## a-SiO₂ slab with 4.1 surface OH per nm², reaction O-H* + MoO2Cl2 → O-MoO2Cl* + HCl at a full inhibitor layer of hexamethyldisilazane (bound by SiMe3(NHSiMe3) + H* → SiC3H9* + SiC3H11N; 2.8 per nm²), 1.45 nm² supercell
r2SCAN+rVV10 results
remark: one patch of a glass that a learned potential made; the slab has a lower form
Bader charge of the reacting O atom at the transition state: -1.40 e
Bader charge of the reacting H atom at the transition state: 0.52 e
Bader charge of the reacting Mo atom at the transition state: 2.54 e
Bader charge of the reacting Cl atom at the transition state: -0.58 e

## hydroxylated monoclinic-phase ZrO₂ (1̄11), bridging OH site density 4.5 per nm², reaction O-H* + (O)2Zr(C5H5)(NMe2)* → (O)3Zr(C5H5)* + HNMe2 (later ligand exchange; following O-H* + ZrCp(NMe2)3 → O-Zr(C5H5)(NMe2)2* + HNMe2 and then O-H* + O-Zr(C5H5)(NMe2)2* → (O)2Zr(C5H5)(NMe2)* + HNMe2; the grafted Zr is bonded to three O of the surface), 1.33 nm² surface cell
r2SCAN+rVV10 results
Bader charge of the reacting O atom at the transition state: -1.28 e
Bader charge of the reacting H atom at the transition state: 0.55 e
Bader charge of the reacting N atom at the transition state: -1.20 e

## bare TiN(100), reaction [C2H3O2]* + Mo(PhEt)2 → [C2H3O2]Mo(PhEt)* + PhEt (Mo(PhEt)2 = bis(ethylbenzene)molybdenum) at a full inhibitor layer of acetic acid (bound by AcOH → C2H3O2* + ½ H2; 5.6 per nm²), 1.78 nm² cell
r2SCAN+rVV10 results
remark: a spectator ligand has slipped on or left its metal; an unconfirmed saddle
Bader charge of the reacting O atom at the transition state: -1.24 e
Bader charge of the reacting Mo atom at the transition state: 1.20 e

## aminated (001) monoclinic HfO₂ covered by 3.8 bridging NH₂ and 3.8 bridging OH per square nanometre, etch step *Hf + *OH + HF(g) → *Hf-F + H2O(g) (HF turning OH into H2O), 1.06 nm² surface cell
r2SCAN+rVV10 results
remark: the surface is metastable, as it has a lower form
Bader charge of the reacting O atom at the transition state: -1.35 e
Bader charge of the reacting F atom at the transition state: -0.78 e
Bader charge of the reacting H atom at the transition state: 0.68 e

## amorphous Si₂N₂O with surface coverages of 1.7 nm⁻² for NH₂, 3.4 nm⁻² for OH and 3.4 nm⁻² for NH, reaction O-H* + Si2H6 → O-SiH3* + SiH4, 1.18 nm² supercell
r2SCAN+rVV10 results
remark: one patch of a glass that a learned potential made; the slab has a lower form
Bader charge of the reacting O atom at the transition state: -1.57 e
Bader charge of the reacting H atom at the transition state: 0.53 e

## a-Si₃N₄ surface bearing 4.3 NH₂ groups and 4.3 NH groups per nm², reaction [C4H11O3Si]* + Ru(tmm)(CO)3 → [C4H11O3Si]Ru(tmm)(CO)2* + CO (Ru(tmm)(CO)3 = tricarbonyl(trimethylenemethane)ruthenium) at a full inhibitor layer of butyltrihydroxysilane (bound by Si(nBu)(OH)3 + NH2* → SiC4H11O3* + NH3; 3.4 per nm²), less one molecule per cell,, 1.16 nm² supercell
r2SCAN+rVV10 results
remark: one patch of a glass that a learned potential made; the reference layer relaxed to a lower form; the slab has a lower form
Bader charge of the reacting O atom at the transition state: -1.46 e
Bader charge of the reacting Ru atom at the transition state: 0.89 e
Bader charge of the reacting C atom at the transition state: 1.14 e

## a-Al₂O₃ slab with 7.2 surface OH per nm², reaction [C4H7O2]* + Mo(CO)6 → [C4H7O2]Mo(CO)5* + CO at a full inhibitor layer of butanoic acid (bound by nPrCOOH + OH* → C4H7O2* + H2O; 4.5 per nm²), less one molecule per cell,, 1.11 nm² supercell
r2SCAN+rVV10 results
remark: an unconfirmed saddle; one patch of a glass that a learned potential made; the reference layer relaxed to a lower form; the slab has a lower form
Bader charge of the reacting O atom at the transition state: -1.24 e
Bader charge of the reacting Mo atom at the transition state: 1.48 e
Bader charge of the reacting C atom at the transition state: 1.16 e

## hydroxylated bixbyite Y₂O₃(111) with 3.1 bridging OH/nm², reaction O-H* + MoO2Cl2 → O-MoO2Cl* + HCl (first ligand exchange), 1.94 nm² surface cell
r2SCAN+rVV10 results
Bader charge of the reacting O atom at the transition state: -1.16 e
Bader charge of the reacting H atom at the transition state: 0.57 e
Bader charge of the reacting Mo atom at the transition state: 2.59 e
Bader charge of the reacting Cl atom at the transition state: -0.70 e

## OH-covered Cu₂O(100) (5.6 bridging OH per nm²), a model for native Cu oxide, reaction O-H* + Ru(tmm)(CO)3 → O-Ru(CO)3(tmm·H)* (Ru(tmm)(CO)3 = tricarbonyl(trimethylenemethane)ruthenium) at a full inhibitor layer of 3-hexyne (bound by hexyne + H* → C6H11*; 2.8 per nm²), less one molecule per cell,, 1.43 nm² supercell
r2SCAN+rVV10 results
Bader charge of the reacting O atom at the transition state: -1.13 e
Bader charge of the reacting H atom at the transition state: 0.45 e
Bader charge of the reacting Ru atom at the transition state: 1.01 e
Bader charge of the reacting C atom at the transition state: -0.19 e

## bare Ru(0001), reaction H2O → OH* + H* (dissociative adsorption), 1.01 nm² cell
r2SCAN+rVV10 results
Bader charge of the reacting O atom at the transition state: -1.04 e
Bader charge of the reacting H atom at the transition state: 0.09 e